(1 1 0)-oriented TiTa$_2$Nb$_2$ surface [C2/m], 13.0 Å thick film by r2SCAN meta-GGA => ⟨d$_{NN}$⟩ 2.731 Å, geometric slab thickness excluding atomic radii 11.91 Å, smallest interatomic separation 2.652 Å
TiNb$_2$Si$_2$ [P4/mbm], point defect $\mathrm{Al_{Si}}$, 1 of 12 replaced by HSE06 hybrid DFT => substitution energy E$_{sub}$ 1.00 eV